According to r2SCAN+rVV10, an inhibitor layer of butanethiol (bound by BuSH + OH* → C4H9S* + H2O) on Si(100)-(2×1), with one OH and one H on each dimer, and every OH on the same side of the row (1.18 nm² cell, 0.8 molecules per nm²) (remark: this layer may not form) has a fraction of the surface covered by the molecules' van der Waals spheres of 0.28, a diameter of the widest opening of 8.6 Å and a mean height of the molecules' top atoms above the surface of 3.8 Å.

At the r2SCAN+rVV10 level, an inhibitor layer of benzenethiol (bound by PhSH + OH* → C6H5S* + H2O) on amorphous HfO2 with 6.7 OH per nm² (1.19 nm² cell, 0.8 molecules per nm²) (remark: one patch of a glass that a learned potential made) shows a fraction of the surface covered by the molecules' van der Waals spheres of 0.32, a diameter of the widest opening of 7.3 Å and a mean height of the molecules' top atoms above the surface of 2.8 Å.

According to r2SCAN+rVV10, an inhibitor layer of bis(dimethylamino)dimethylsilane (bound by SiMe2(NMe2)2 → SiC6H17N2* + ½ H2) on clean Ru(0001) surface (1.57 nm² cell, 0.6 molecules per nm²) has a fraction of the surface covered by the molecules' van der Waals spheres of 0.34, a diameter of the widest opening of 7.4 Å and a mean height of the molecules' top atoms above the surface of 5.2 Å.

At the r2SCAN+rVV10 level, an inhibitor layer of ethanol (bound by EtOH → C2H5O* + ½ H2) on clean Mo(110) surface (1.54 nm² cell, 0.7 molecules per nm²) shows a fraction of the surface covered by the molecules' van der Waals spheres of 0.12, a diameter of the widest opening of 10.2 Å and a mean height of the molecules' top atoms above the surface of 4.5 Å.

At the r2SCAN+rVV10 level, a full inhibitor layer of (diethylamino)trimethylsilane (bound by SiMe3(NEt2) + H* → SiC3H9* + C4H11N) on model SiOCH: methylated a-SiO2, 2.8 Si-CH3 nm⁻², 1.4 OH nm⁻² (1.45 nm² cell, 0.7 molecules per nm²) (remark: another form might fill its gaps; one patch of a glass that a learned potential made; the slab may have a lower form) shows a fraction of the surface covered by the molecules' van der Waals spheres of 0.22, a diameter of the widest opening of 10.1 Å and a mean height of the molecules' top atoms above the surface of 3.5 Å.

According to r2SCAN+rVV10, an inhibitor layer of HCOOH (bound by HCOOH → CHO2* + ½ H2) on clean Cu(111) surface (1.48 nm² cell, 0.7 molecules per nm²) has a fraction of the surface covered by the molecules' van der Waals spheres of 0.10, a diameter of the widest opening of 10.7 Å and a mean height of the molecules' top atoms above the surface of 3.7 Å.

According to r2SCAN+rVV10, a full inhibitor layer of butylphosphonic acid (bound by BuPO3H2 + OH* → PC4H10O3* + H2O) on amorphous Al2O3 surface with an OH density of 7.2 nm⁻² (1.11 nm² cell, 5.4 molecules per nm²) (remark: one patch of a glass that a learned potential made; some protons have moved; the slab has a lower form) has a fraction of the surface covered by the molecules' van der Waals spheres of 1, a diameter of the widest opening of 0.2 Å and a mean height of the molecules' top atoms above the surface of 6.7 Å.

According to r2SCAN+rVV10, an inhibitor layer of benzoic acid (bound by PhCOOH → C7H5O2* + ½ H2) on clean W(110) surface (1.48 nm² cell, 0.7 molecules per nm²) has a fraction of the surface covered by the molecules' van der Waals spheres of 0.30, a diameter of the widest opening of 7.3 Å and a mean height of the molecules' top atoms above the surface of 2.9 Å.